| compound | symmetry | case | functional | remark | CBM depth below vacuum [eV] | experimental value |
|---|---|---|---|---|---|---|
| CaMnCl4 | P2/m | sheet, 2 layers | DFT-r2SCAN | - | 3.69 | - |
| Cd1 I1 Sb1 | P21/m | ultrathin sheet, 2 layers | r2SCAN+D3(BJ) | - | 4.69 | - |
| Nb1 O5 V1 | P4/nmm | (100)-oriented surface, 6.8 Å film | DFT-r2SCAN | - | 5.24 | - |
| Br1 Sb1 Te1 | P3m1 | ultrathin sheet, 1 layer | HSE06+D3(BJ) | doubtful | 4.80 | - |
| Al1 Ge1 Te3 | P-31m | ultrathin sheet, 1 layer | HSE06+D3 | - | 3.71 | - |
| Cd4 Mg1 S3 Se2 | R3m | (11-20)-oriented surface, 4.2 Å film | HISS | - | 3.35 | - |
| Ag2 Hg1 Se4 Si1 | I-42m | (100)-oriented surface, 5.8 Å film | DFT-PBEsol | - | 4.47 | - |
| YGaI4 | C2/m | sheet, 1 layer | DFT-HSE06 | - | 3.64 | - |
| Ge1 Hg1 Rb2 Se4 | I-42m | (001)-oriented surface, 6.9 Å film | DFT-HSE06 | - | 4.91 | - |
| CsInBr3 | P-1 | (010) surface, 7.5 Å film | DFT-PBEsol | - | 2.88 | - |
| La2 O3 | R-3c | (0001)-oriented surface, 10.3 Å film | DFT-r2SCAN | - | 0.55 | La2 O3 (P-3m1): electron affinity = 1.9 eV |
| Ag2 Ca1 S2 | P-3m1 | (10-11)-oriented surface, 9.5 Å film | MS2 | - | 3.40 | - |
| Ge1 Se1 Sn1 Te1 | R3m | (010)-oriented surface, 6.3 Å film | HISS | - | 4.12 | - |
| RbCaCl3 | P4/mbm | (100) surface, 7.4 Å film | WC | - | 1.32 | - |
| NiAs-type AlP | - | (11-20)-oriented surface, 7.2 Å film | DFT-HSE06 | - | 5.93 | - |
| Ti3Pt2NiSi3 | P3m1 | (11-20) surface, 8.1 Å film | DFT-r2SCAN | - | 4.05 | - |
| Bi2In2Sb2Te9 | - | sheet | TASK | - | 4.43 | - |
| Ge1 Si2 Sn1 | Ama2 | (100)-oriented surface, 12.1 Å film, hydrogen-capped | rev-vdW-DF2 | - | 3.93 | - |
| Ag1 Bi2 F1 O3 | P21/m | (010)-oriented surface, 7.1 Å film | r2SCAN+D4 | - | 2.68 | - |
| C2N2H5Cl | Cmc21 | ultrathin sheet, 2 layers | rSCAN | doubtful | 3.10 | - |
| Ag1 Rb1 S3 | C2/c | (001)-oriented surface, 7.0 Å film | DFT (LDA) | - | 2.58 | - |
| Hf2 Pt1 Se4 Te2 | - | neutral Te on the Se site (TeSe) (site 2 of 4) in a sheet, 27-atom cell | DFT-HSE06 | - | 4.35 | - |
| Pb1 S2 Sn1 | - | (10-10)-cut slab, about 8 Å thick ({211} on the underlying cubic axes), with Zn for the outermost Pb | DFT-HSE06 | - | 4.03 | - |
| F2 O6 P2 Ti1 | P-3m1 | ultrathin sheet, 2 layers | rVV10 | - | 5.67 | - |
| TlGeI3 | Pnma | (010) surface, 6.5 Å film | DFT-r2SCAN | - | 3.77 | - |
| Hg1 Mg1 S2 | - | (010)-cut slab, about 9 Å thick (on the ordered crystal's own axes), with Pb for the outermost Hg | vdW-DF3-opt1 | - | 5.02 | - |
| Mg1 O4 Ru1 | P2/c | (001)-oriented surface, 5.0 Å film | HSE03 | - | 5.67 | - |
| Bi2 Se2 Te1 | Immm | (100)-oriented surface, 10.6 Å film | DFT-HSE06 | - | 4.50 | - |
| Br6 Ca1 Pb2 | - | neutral Pb on the Br site (PbBr) (next to 3 Pb) in a sheet, 27-atom cell | WC | doubtful | 4.62 | - |
| Cd1 Cl1 O2 Sb1 | P21/m | (010)-oriented surface, 6.0 Å film | vdW-DF3-opt1 | - | 3.65 | - |
| Cd4 Mg1 Se2 Te3 | Cm | (010)-oriented surface, 8.9 Å film | HISS | - | 3.66 | - |
| Bi1 Cu1 O3 | - | (001)-cut slab, about 13 Å thick (on the ordered crystal's own axes), with P for the outermost Bi | PBEsol+D3(BJ) | - | 6.58 | - |